Simulation summary

Calculations on an In atom (bonded to 5 O at 2.03 to 2.20 Å) in InGaZnO$_{4}$ (amorphous, low density, 4.75 g/cm³) (defect-free, melt-quenched sample 7) with HSE06 on r²SCAN geometries (remark: such values missed their lab check, which had only other elements; a learned potential made the glass) yield a quadrupole coupling C_Q of ¹¹⁵In of 173 MHz.